formula & symmetry & theory & result \\
\hline
monoclinic AlFe₅ & C2/m & r2SCAN & Fe–Fe nearest-neighbor distance 2.44 Å; minimum iron–aluminum bond distance d_min 2.53 Å \\
rhombohedral O₅Sc₂Zn₂ & R3m & r2SCAN & mean Bader atomic volume of zinc 10.7 Å^3; mean Bader atomic volume of scandium 8.8 Å^3; mean Bader atomic volume of oxygen 14.2 Å^3 \\
monoclinic Br₂I₂K₂Mn & C2/m & r2SCAN+U+rVV10 & magnitude of the Mn spin magnetic moment with spin-orbit coupling 4.50 μ_B \\
rhombohedral Al₃Bi₅Cl₁₂ & R3̄c & r2SCAN+rVV10 & 11 component of the elastic stiffness tensor in Voigt notation 32.8 GPa; 12 component of the elastic stiffness tensor in Voigt notation 15.1 GPa; 13 component of the elastic stiffness tensor in Voigt notation 13.8 GPa; 33 component of the elastic stiffness tensor in Voigt notation 30.2 GPa; 44 component of the elastic stiffness tensor in Voigt notation 2.8 GPa; 14 component of the elastic stiffness tensor in Voigt notation 0.9 GPa \\